Simulation summary

RbMgRhCl$_6$ (P312), (11$\bar{2}$0)-oriented surface, 12.5 Å thick film; HSE06 hybrid DFT; calculated VBM–CBM gap 2.6 eV
ScTiIr (Pnma), (001)-oriented surface, 7.7 Å thick film; HSE12s; calculated VBM–CBM gap 0.0 eV
V$_3$Mo (Cmcm), (001)-oriented surface, 6.4 Å thick film; HSE06 hybrid DFT; calculated VBM–CBM gap 0.0 eV
Hf$_2$PtNiSi$_2$ (R3m), (11$\bar{2}$0)-oriented surface, 4.2 Å thick film; DFT-LDA; calculated VBM–CBM gap 0.2 eV
CaTcF$_6$ (Fm$\bar{3}$m), (001)-oriented surface, 8.3 Å thick film; DFT (PBEsol); calculated VBM–CBM gap 0.0 eV
FePt$_4$Zn (P4/mmm); HSE03; calculated VBM–CBM gap 0.0 eV
Ba2Cu3O5 (Cmmm), (100) surface, 5.9 Å film; HSE06 hybrid DFT; calculated VBM–CBM gap 0.0 eV
Y$_3$ScIn$_4$ (P4/mmm), (110)-oriented surface, 7.7 Å thick film; HSE06 hybrid DFT; calculated VBM–CBM gap 0.0 eV
AuInBi (P6$_3$mc), (11$\bar{2}$0)-oriented surface, 9.0 Å thick film; HSE12s; calculated VBM–CBM gap 0.0 eV
Zr4AsSeS4 (Cm); optB86b-vdW; calculated VBM–CBM gap 0.0 eV
TiAl$_3$Cu$_{12}$ (Fmm2); r2SCAN meta-GGA; calculated VBM–CBM gap 0.0 eV
GaB2P2Sb (P3m1), (11-20) surface, 5.4 Å film; DFT-LDA; calculated VBM–CBM gap 0.0 eV